Simulation summary

Within Boltzmann equation in r2SCAN, with Cu's mass set to 107.9, AgCuInGaTe4 (I-4) (temperature: 300, mass of: Cu, mass: 107.9) is found to have a relative coherence contribution to the lattice thermal conductivity at 300 K (BTE, r2SCAN, one element's mass changed) of 2.17 %, a r2SCAN BTE 4ph share of heat-carrying phonon scattering at T = 300 K with mass substitution on one element of 19.5 %, a mean free path Λ_50 at which the normalized cumulative κ_lat reaches 0.5 (r²SCAN BTE, one element's mass modified, T = 300 K) of 185.4 nm, a κ_L along a at 300 K (BTE, r2SCAN, one element's mass modified) of 3.43 W/(m K), a b-direction κ_ph at 300 K from the Peierls–Boltzmann equation at the r²SCAN level, with one element assigned a different atomic mass of 3.43 W/(m K) and a r²SCAN Boltzmann transport lattice thermal conductivity κ_lat along c at 300 K with an artificial mass for one element of 3.20 W/(m K).

Ca2Ga2SeS4 (P-3m1) (temperature: 300, mass of: Ga, mass: 114.8) was studied in Boltzmann equation in r2SCAN+rVV10, with Ga's mass set to 114.8, where its relative coherence contribution to the lattice thermal conductivity at 300 K (BTE, r2SCAN, one element's mass changed) equals 2.26 %, its r2SCAN BTE 4ph share of heat-carrying phonon scattering at T = 300 K with mass substitution on one element equals 7.4 %, its mean free path Λ_50 at which the normalized cumulative κ_lat reaches 0.5 (r²SCAN BTE, one element's mass modified, T = 300 K) equals 41.7 nm, its κ_L along a at 300 K (BTE, r2SCAN, one element's mass modified) equals 9.97 W/(m K), its b-direction κ_ph at 300 K from the Peierls–Boltzmann equation at the r²SCAN level, with one element assigned a different atomic mass equals 9.97 W/(m K) and its r²SCAN Boltzmann transport lattice thermal conductivity κ_lat along c at 300 K with an artificial mass for one element equals 1.48 W/(m K).

Within Boltzmann equation in r2SCAN, with Hg's mass set to 65.4, Cu2HgSiTe3S (Cm) (temperature: 300, mass of: Hg, mass: 65.4) is found to have a relative coherence contribution to the lattice thermal conductivity at 300 K (BTE, r2SCAN, one element's mass changed) of 6.26 %, a r2SCAN BTE 4ph share of heat-carrying phonon scattering at T = 300 K with mass substitution on one element of 28.1 %, a mean free path Λ_50 at which the normalized cumulative κ_lat reaches 0.5 (r²SCAN BTE, one element's mass modified, T = 300 K) of 56.1 nm, a κ_L along a at 300 K (BTE, r2SCAN, one element's mass modified) of 1.48 W/(m K), a b-direction κ_ph at 300 K from the Peierls–Boltzmann equation at the r²SCAN level, with one element assigned a different atomic mass of 1.80 W/(m K) and a r²SCAN Boltzmann transport lattice thermal conductivity κ_lat along c at 300 K with an artificial mass for one element of 1.40 W/(m K).

Sc2TeSe2 (Immm) (temperature: 300, mass of: Se, mass: 32.1) was studied in Boltzmann equation in r2SCAN+rVV10, with Se's mass set to 32.1, where its relative coherence contribution to the lattice thermal conductivity at 300 K (BTE, r2SCAN, one element's mass changed) equals 2.08 %, its r2SCAN BTE 4ph share of heat-carrying phonon scattering at T = 300 K with mass substitution on one element equals 15.9 %, its mean free path Λ_50 at which the normalized cumulative κ_lat reaches 0.5 (r²SCAN BTE, one element's mass modified, T = 300 K) equals 37.7 nm, its κ_L along a at 300 K (BTE, r2SCAN, one element's mass modified) equals 7.78 W/(m K), its b-direction κ_ph at 300 K from the Peierls–Boltzmann equation at the r²SCAN level, with one element assigned a different atomic mass equals 8.33 W/(m K) and its r²SCAN Boltzmann transport lattice thermal conductivity κ_lat along c at 300 K with an artificial mass for one element equals 5.41 W/(m K).

actinium nitride (P63mc) (temperature: 300, mass of: N, mass: 29.0) was studied in Boltzmann equation in r2SCAN, with N's mass set to 29, where its relative coherence contribution to the lattice thermal conductivity at 300 K (BTE, r2SCAN, one element's mass changed) equals 0.00 %, its r2SCAN BTE 4ph share of heat-carrying phonon scattering at T = 300 K with mass substitution on one element equals 4.0 %, its mean free path Λ_50 at which the normalized cumulative κ_lat reaches 0.5 (r²SCAN BTE, one element's mass modified, T = 300 K) equals 55.9 nm, its κ_L along a at 300 K (BTE, r2SCAN, one element's mass modified) equals 14.73 W/(m K), its b-direction κ_ph at 300 K from the Peierls–Boltzmann equation at the r²SCAN level, with one element assigned a different atomic mass equals 14.73 W/(m K) and its r²SCAN Boltzmann transport lattice thermal conductivity κ_lat along c at 300 K with an artificial mass for one element equals 20.45 W/(m K).

LuSbS3 (P21/m) (temperature: 300, mass of: Lu, mass: 45.0) was studied in Boltzmann equation in r2SCAN+D4, with Lu's mass set to 45, where its relative coherence contribution to the lattice thermal conductivity at 300 K (BTE, r2SCAN, one element's mass changed) equals 3.66 %, its r2SCAN BTE 4ph share of heat-carrying phonon scattering at T = 300 K with mass substitution on one element equals 4.1 %, its mean free path Λ_50 at which the normalized cumulative κ_lat reaches 0.5 (r²SCAN BTE, one element's mass modified, T = 300 K) equals 51.9 nm, its κ_L along a at 300 K (BTE, r2SCAN, one element's mass modified) equals 4.81 W/(m K), its b-direction κ_ph at 300 K from the Peierls–Boltzmann equation at the r²SCAN level, with one element assigned a different atomic mass equals 8.28 W/(m K) and its r²SCAN Boltzmann transport lattice thermal conductivity κ_lat along c at 300 K with an artificial mass for one element equals 1.04 W/(m K).

Mg4Te3S (Pmm2) (temperature: 300, mass of: Mg, mass: 112.4) was studied in Boltzmann equation in r2SCAN+rVV10, with Mg's mass set to 112.4, where its relative coherence contribution to the lattice thermal conductivity at 300 K (BTE, r2SCAN, one element's mass changed) equals 1.29 %, its r2SCAN BTE 4ph share of heat-carrying phonon scattering at T = 300 K with mass substitution on one element equals 14.6 %, its mean free path Λ_50 at which the normalized cumulative κ_lat reaches 0.5 (r²SCAN BTE, one element's mass modified, T = 300 K) equals 93.5 nm, its κ_L along a at 300 K (BTE, r2SCAN, one element's mass modified) equals 6.52 W/(m K), its b-direction κ_ph at 300 K from the Peierls–Boltzmann equation at the r²SCAN level, with one element assigned a different atomic mass equals 5.48 W/(m K) and its r²SCAN Boltzmann transport lattice thermal conductivity κ_lat along c at 300 K with an artificial mass for one element equals 4.93 W/(m K).

lanthanum oxytelluride (I4/mmm) (temperature: 300, mass of: O, mass: 36.0) was studied in Boltzmann equation in r2SCAN, with O's mass set to 36, where its relative coherence contribution to the lattice thermal conductivity at 300 K (BTE, r2SCAN, one element's mass changed) equals 1.30 %, its r2SCAN BTE 4ph share of heat-carrying phonon scattering at T = 300 K with mass substitution on one element equals 12.8 %, its mean free path Λ_50 at which the normalized cumulative κ_lat reaches 0.5 (r²SCAN BTE, one element's mass modified, T = 300 K) equals 21.7 nm, its κ_L along a at 300 K (BTE, r2SCAN, one element's mass modified) equals 9.26 W/(m K), its b-direction κ_ph at 300 K from the Peierls–Boltzmann equation at the r²SCAN level, with one element assigned a different atomic mass equals 9.26 W/(m K) and its r²SCAN Boltzmann transport lattice thermal conductivity κ_lat along c at 300 K with an artificial mass for one element equals 3.53 W/(m K).

Within Boltzmann equation in r2SCAN, with Ge's mass set to 127.6, Ga4GeSb2Te (I-4) (temperature: 300, mass of: Ge, mass: 127.6) is found to have a relative coherence contribution to the lattice thermal conductivity at 300 K (BTE, r2SCAN, one element's mass changed) of 0.72 %, a r2SCAN BTE 4ph share of heat-carrying phonon scattering at T = 300 K with mass substitution on one element of 10.6 %, a mean free path Λ_50 at which the normalized cumulative κ_lat reaches 0.5 (r²SCAN BTE, one element's mass modified, T = 300 K) of 126.0 nm, a κ_L along a at 300 K (BTE, r2SCAN, one element's mass modified) of 15.17 W/(m K), a b-direction κ_ph at 300 K from the Peierls–Boltzmann equation at the r²SCAN level, with one element assigned a different atomic mass of 15.17 W/(m K) and a r²SCAN Boltzmann transport lattice thermal conductivity κ_lat along c at 300 K with an artificial mass for one element of 13.32 W/(m K).

orthorhombic magnesium germanium nitride (Pna21) (temperature: 300, grain: 20, mass of: Mg, mass: 65.4) was studied in Boltzmann equation in r2SCAN, with Mg's mass set to 65.4, where its relative coherence contribution to the lattice thermal conductivity at 300 K (BTE, r2SCAN, one element's mass changed) equals 0.44 %, its r2SCAN BTE 4ph share of heat-carrying phonon scattering at T = 300 K with mass substitution on one element equals 2.5 %, its mean free path Λ_50 at which the normalized cumulative κ_lat reaches 0.5 (r²SCAN BTE, one element's mass modified, T = 300 K) equals 328.0 nm, its κ_L along a at 300 K (BTE, r2SCAN, one element's mass modified) equals 54.24 W/(m K), its b-direction κ_ph at 300 K from the Peierls–Boltzmann equation at the r²SCAN level, with one element assigned a different atomic mass equals 56.10 W/(m K) and its r²SCAN Boltzmann transport lattice thermal conductivity κ_lat along c at 300 K with an artificial mass for one element equals 57.78 W/(m K).

Within Boltzmann equation in r2SCAN, with Li's mass set to 40, LiSi2N3 (Cmc21) (temperature: 300, mass of: Li, mass: 40.0) is found to have a relative coherence contribution to the lattice thermal conductivity at 300 K (BTE, r2SCAN, one element's mass changed) of 2.00 %, a r2SCAN BTE 4ph share of heat-carrying phonon scattering at T = 300 K with mass substitution on one element of 7.0 %, a mean free path Λ_50 at which the normalized cumulative κ_lat reaches 0.5 (r²SCAN BTE, one element's mass modified, T = 300 K) of 171.3 nm, a κ_L along a at 300 K (BTE, r2SCAN, one element's mass modified) of 20.70 W/(m K), a b-direction κ_ph at 300 K from the Peierls–Boltzmann equation at the r²SCAN level, with one element assigned a different atomic mass of 23.81 W/(m K) and a r²SCAN Boltzmann transport lattice thermal conductivity κ_lat along c at 300 K with an artificial mass for one element of 26.10 W/(m K).

MgBeTe2 (I-42d) (temperature: 300, mass of: Mg, mass: 112.4) was studied in Boltzmann equation in r2SCAN+rVV10, with Mg's mass set to 112.4, where its relative coherence contribution to the lattice thermal conductivity at 300 K (BTE, r2SCAN, one element's mass changed) equals 1.00 %, its r2SCAN BTE 4ph share of heat-carrying phonon scattering at T = 300 K with mass substitution on one element equals 9.0 %, its mean free path Λ_50 at which the normalized cumulative κ_lat reaches 0.5 (r²SCAN BTE, one element's mass modified, T = 300 K) equals 116.3 nm, its κ_L along a at 300 K (BTE, r2SCAN, one element's mass modified) equals 7.76 W/(m K), its b-direction κ_ph at 300 K from the Peierls–Boltzmann equation at the r²SCAN level, with one element assigned a different atomic mass equals 7.76 W/(m K) and its r²SCAN Boltzmann transport lattice thermal conductivity κ_lat along c at 300 K with an artificial mass for one element equals 6.49 W/(m K).